First-principles data

Within HSE06, Sr$_2$Mn$_2$FeCuP$_4$ [#49] is found to have a HSE06 band gap of 0.39 eV.
Within HSE06, TlHg$_2$F$_3$ [#129] is found to have a HSE06 band gap of 2.95 eV.
Ba$_2$Mn$_2$SnAs$_4$ [#115] was studied in HSE06, where its HSE06 band gap equals 0.78 eV.
Within HSE06, clinopyroxene FeMgSi2O6 [C2/c] is found to have a HSE06 band gap of 4.11 eV.
monoclinic yttrium nickelate was studied in HSE06, where its HSE06 band gap equals 1.09 eV.
Within HSE06, Rb$_2$FeO$_3$ [#63] is found to have a HSE06 band gap of 1.82 eV.
Within HSE06, BaNi$_4$O$_8$ [#166] is found to have a HSE06 band gap of 1.59 eV.
LiEuAlF$_6$ [#216] was studied in HSE06, where its HSE06 band gap equals 4.53 eV.